Q: What does PBEsol on HSE06 geometries give for a Cd atom occupying a Si lattice site (Cd(Si)) in alpha-quartz SiO2 [P3221] (charge +2, spin 2, about C2 symmetry, nucleus: Cd with 4 O at 2.12 to 2.13 Å, part of the defect, 2.12 Å from the atom with the most spin) (remark: a lower, rearranged state exists; the ground state is unsure)?
A: The spin-up minus spin-down electron count in the atom's Voronoi cell is 0.050 electrons.

Task: estimate the PBEsol ΔSCF on HSE06 geometries result for an O atom (bonded to 3 Hf at 2.00 to 2.12 Å; 2.6 Å from the defect's centre; 3.8 Å into the amorphous HfO2 from the interface) at an O vacancy (charge 0; 3.2 Å into the amorphous HfO2 from the interface) in a stack of (001)Si/HfO2 structure (remark: atoms' shifts narrowly missed their lab check; one small model of the interface).
Answer: core-level shift (CLS) of O 1s from its mean binding energy inside the pristine (defect-free) amorphous HfO2 0.35 eV, initial-state (IS) core-level shift ΔE_IS of O 1s, with the mean binding energy inside the defect-free amorphous HfO2 taken as zero 0.44 eV and O 1s CLS, screening part (ref. mean line inside defect-free a-HfO2) -0.09 eV

Task: estimate the r²SCAN ΔSCF result for an O atom (neighbours Ga at 1.88 Å (which has 4 O), Zn at 1.94 Å (4 O), Zn at 2.05 Å (4 O), Zn at 2.27 Å (4 O); 2.79 Å from the defect) at an O vacancy (charge +2; the missing O was bonded to 4 Zn; nearest metals Zn at 2.1 Å, Zn at 2.6 Å, Zn at 2.7 Å, Zn at 2.8 Å and Zn at 3.4 Å) in amorphous gallium zinc oxide with an atomic Ga:Zn ratio of 1:5 (remark: not checked against measurements; a learned potential made the glass; without the cell's charged background, about 0.2 eV higher per unit of positive charge).
Answer: O 1s binding energy relative to the average for oxygen in the defect-free film 0.19 eV

Task: estimate the rev-vdW-DF2//r²SCAN+rVV10 result for the reaction O-H* + VO(OiPr)3 → O-VO(OiPr)2* + iPrOH (first ligand exchange) on hydroxylated (-111) surface of monoclinic HfO2, bearing 2.3 terminal and 2.3 bridging OH groups per square nanometre (1.31 nm² surface cell) (remark: not checked against measurements).
Answer: E_ads before reaction (negative = bound) -2.12 eV, energy change on going from the separated reactants to the separated products -2.00 eV and reaction energy excluding product desorption (separated reactants to adsorbed products) -1.73 eV

Task: estimate the ωB97X-D3(BJ) result for the TS for the homogeneous vapor-phase exchange of ligands that converts TaI5 and SiCl4 into TaClI4 and SiCl3I (via the spin-singlet route).
Answer: magnitude of the imaginary vibrational frequency 61 cm^-1 and Σq_Hirshfeld (atoms of reactant 1) 0.10 e

Task: estimate the r²SCAN ΔSCF result for a Ta atom (bonded to 1 H at 1.75 Å and 5 N at 2.13 to 2.34 Å; bonded to the added H; 4.5 Å into the electrode from the electrode's other outer plane) at interstitial H (3.2 Å into the electrode from the electrode's outer plane) in a stack of TaN(001)/a-HfO2/TaN(001) stack with 4.8 extra O atoms per nm² (remark: atoms' shifts narrowly missed their lab check; one small model of the interface; the stack has a lower, rebuilt form).
Answer: Ta 4f chemical shift relative to the same atom in the absence of the defect -0.24 eV

Q: What does PBE0-D3(BJ)/SMD//B3LYP-D4 give for the aqueous cleavage of the Sn-O bond of Sn(OH)F2-OSn(OH)3 (a cluster model of SnO2) by H3PO4 (3 further explicit waters, etchant at 1 mol/L, a path on which the metal first binds the new group) (remark: this method missed its lab check; rough, as its top isn't a saddle; the metal has fewer neighbors than in many solids, so may react far more easily than its film; the metal may hold too few waters; ωB97M-V's barriers on metals are below measured ones; forms with a further bridge, which can be much lower, were left out)?
A: The maximum Gibbs energy rise from the reactants or any minimum to a later transition state at 25 °C is 45.4 kJ/mol and the common logarithm of the transition-state theory (TST) rate per bond per second in 1 molar etchant at 25 °C is 4.8.

Q: What does ωB97M-V//ωB97X-D3(BJ) give for the gas-phase dissociative ionization e⁻ + LaCl2(OSiMe3) → LaCl(OSiMe3) + Cl⁺ + 2 e⁻ (remark: not checked against measurements)?
A: The E_th (thermochemical, 0 K) is 18.36 eV.

Task: estimate the ωB97M-V/SMD//B3LYP-D4 result for the aqueous cleavage of the Si-O bond of Si-OH at a bridgehead of the cage Si(OSiH2O)3SiH (a cluster model of SiO2) by OH⁻ (3 additional explicit water molecules, 1 M etchant, associative mechanism) (remark: this method missed its lab check; the change with temperature is unreliable).
Answer: maximum Gibbs energy rise from the reactants or any minimum to a later transition state at 80 °C 70.6 kJ/mol and common logarithm of the transition-state theory (TST) rate per bond per second in 1 molar etchant at 80 °C 2.4

Task: estimate the rev-vdW-DF2 result for MoOCl4(ads) → MoCl4(ads) + O(ads) on MoSi2(112) (tetragonal, Si termination, I precoverage 5.6 nm⁻²) (surface cell area 1.24 nm²) (remark: this method missed its lab check on clean surfaces' barriers; the barrier may be too high, as the path starts above the reactants' lowest state; the surface itself rearranges; the layer rearranges into a higher form than its reference, and a lower one may exist; the search may have missed a lower arrangement of the layer; it binds differently on the clean surface; the clean surface's value is doubtful).
Answer: change in transition-state energy from the clean surface, with both energies relative to the gas 2.90 eV

Task: estimate the PBEsol on r²SCAN+rVV10 geometries result for a shorted capacitor of wurtzite Al0.67Sc0.33N (0001) on Pt(111) and under Ti(0001) (8 cation planes thick, ordered alloy with zigzag chains of the rarer cation, fcc Pt and hcp Ti strained to fit the film, single domain, polarized toward the top interface) (remark: the same calculation in HSE06 missed its lab check; an electrode reconstructed; an interface reacted).
Answer: electron Schottky barrier height with polarization pointing away from the interface 1.21 eV, electron SBH at the interface on the head side of the polarization vector 0.61 eV, E_F − E_V at the interface that the polarisation points away from 1.28 eV and hole injection barrier at the electrode to which the polarization points 1.88 eV

Q: What does DFT-r2SCAN give for Be-doped Si3Ge (P-4m2, 6.25% of Ge sites substituted, 7.5×10²⁰ cm⁻³) (ordered alloy host at its undoped r2SCAN lattice constants, with a periodic neutral impurity array) (remark: not checked against measurements)?
A: The average relative lattice constant change expected on relaxing the supercell is -0.238 %, the lattice strain Δc/c₀ at zero stress is -0.133 %, the in-plane lattice strain (⊥ c) on relaxing the cell is -0.290 %, the Δa/a per unit doping concentration is -3.16 Å^3 and the computed ΔE_g from dopant-induced strain only is -0.024 eV.